DFT results

YTaO4 (Cmc21) (-1.5% uniaxial strain along [001]) was studied in r2SCAN, where its hole mass (harmonic mean over directions) equals 2.014 m_e, its energy relative to the unstrained cell equals 2.097 meV/atom and its uniaxial stress, positive in tension equals -3.196 GPa. silver sesquioxide (#43) was studied in M06-2X, where its calculated band gap equals 4.96 eV. Within r2SCAN+D3(BJ)-ATM, C12H8N2Se4 (#2) is found to have an electron effective mass of 0.53 m_e. La4PtS2Se (#65) was studied in PBEsol, where its calculated band gap equals 0.00 eV.